a-InGaZnO4 (low density, 5.53 g/cc), O atom (bonded to 2 In, 1 Ga and 1 Zn at 1.86 to 2.23 Å), non-defective cell, melt-quench realization 6; DFT-r2SCAN (remark: such values missed their lab check; a learned potential made the glass); ¹⁷O QCC (C_Q): -2.06 MHz; quadrupolar asymmetry parameter ηQ: 0.25
isolated neutral Re–Pb atom pair, lowest electronic state found, relative to the separated-atom limit; scalar-relativistic LDA (remark: not checked against measurements; lacks spin-orbit coupling, which matters here); interatomic potential at 2 Å: 1.086 eV; interatomic potential at 2.2 Å: -2.164 eV; interatomic potential at 2.4 Å: -3.239 eV
isolated neutral Y–Mo atom pair, lowest electronic state found, relative to the separated-atom limit; scalar-relativistic r2SCAN (remark: not checked against measurements); interatomic potential at 1.3 Å: 46.08 eV; interatomic potential at 1.4 Å: 27.81 eV; interatomic potential at 1.5 Å: 16.17 eV; interatomic potential at 1.6 Å: 8.889 eV; interatomic potential at 1.8 Å: 1.833 eV; interatomic potential at 2 Å: -0.755 eV
amorphous In-Ga-Zn oxide (In:Ga:Zn = 2:1:1), Zn atom (bonded to 3 O; to 4 O without the defect; 2.71 Å from the defect) at interstitial H (charge -1; as a hydroxyl; nearest metals In at 2.5 Å, In at 2.7 Å, Zn at 2.7 Å, In at 2.8 Å and Ga at 3.0 Å); DFT-r2SCAN (remark: such values missed their lab check; a learned potential made the glass; metals trap two of the electrons, and in HSE06 such forms are almost never as stable as charge +1; includes a lasting rearrangement of the glass); C_Q(⁶⁷Zn): 46.3 MHz; quadrupolar asymmetry parameter ηQ: 0.51
the reaction HCl* → Cl* + H* on Si-terminated Mo3Si(110); r2SCAN+rVV10//rev-vdW-DF2 (remark: not checked against measurements); surface reaction energy ΔE, each adsorbate in its own cell: -0.90 eV
gas-phase ion-pair formation e⁻ + AlCl2(NMe2) → AlCl2⁻ + NMe2⁺ + e⁻; ωB97M-V//ωB97X-D3(BJ) (remark: not checked against measurements; a ground state's spin is unsure; the ion is taken intact, though it has a lower isomer); thermodynamic threshold energy at 0 K: 10.44 eV
P21/c ZrO2 with 18.8% of the cations replaced by La, charge-balanced by O vacancies at 4.69% site concentration, σ = 0, single SQS configuration, Zr26La6O61; r2SCAN+rVV10; average Bader charge per La atom: 2.14 e; average Bader charge per Zr atom: 2.66 e; average Bader charge per O atom: -1.35 e
HF-induced Ge-Ge bond breaking in Ge(GeH3)3-GeH3 (a germanium cluster model) in water, 3 additional explicit water molecules, 1 M etchant, direct pathway without adduct formation; LC-ωPBE-D3(BJ)/SMD//B3LYP-D4 (remark: this method missed its lab check); ΔG of the reactant complex vs. separated reactants (25 °C): 25.6 kJ mol⁻¹; ΔG‡ relative to separated reactants (Ge-F forming, Ge-Ge breaking, 4 H transfers, 25 °C): 188.6 kJ mol⁻¹; Gibbs free energy of the product complex relative to the separated reactants at 25 °C: 49.0 kJ mol⁻¹
α-yttrium dicarbide, r2SCAN lattice parameters and atomic positions; DFT-r2SCAN; areal ballistic conductance for transport normal to the (001) plane: 0.825 ×10¹⁵ S/m²; areal ballistic conductance for transport normal to the (100) plane: 0.658 ×10¹⁵ S/m²; areal ballistic conductance for transport normal to the (110) plane: 0.606 ×10¹⁵ S/m²; areal ballistic conductance for transport normal to the (101) plane: 0.710 ×10¹⁵ S/m²; areal ballistic conductance for transport normal to the (111) plane: 0.648 ×10¹⁵ S/m²
amorphous ternary oxide containing indium and zinc in a mole ratio of 1 to 3, In atom (with a share of the trapped electrons; neighbours O at 2.12, 2.14, 2.23 and 2.27 Å; nearest metal Zn at 2.65 Å; 2.04 Å from the defect) at an O vacancy holding one H (charge -1; as H on metal; the missing O was bonded to 1 In and 3 Zn; nearest metals Zn at 1.5 Å, Zn at 1.8 Å, In at 2.0 Å, Zn at 2.5 Å and Zn at 3.1 Å); LAK on r2SCAN geometries (remark: such values missed their lab check, which had only other elements; a learned potential made the glass; it may ionize in a larger cell; metals trap two of the electrons, and in HSE06 such forms are almost never as stable as charge +1); ¹¹⁵In NMR quadrupolar coupling parameter C_Q: -212 MHz; quadrupolar asymmetry parameter ηQ: 0.63
gas-phase dissociative electron attachment e⁻ + InMe2(NHMe) → InMe2 + NHMe⁻; ωB97M-V//ωB97X-D3(BJ) (remark: not checked against measurements); thermodynamic threshold energy at 0 K: 2.56 eV
clean monoclinic HfO2(-111) slab, Cl atom (bonded to Hf of the surface) of the adsorbed product of the step SiMe3Cl → SiMe3* + Cl*, coverage = 0.76/nm2; PBEsol ΔSCF on r2SCAN+rVV10 geometries (remark: not checked against measurements; the product may have lower forms); Cl 2p3/2 CLS w.r.t. the Si-bound Cl site of gas-phase TMSCl: -2.50 eV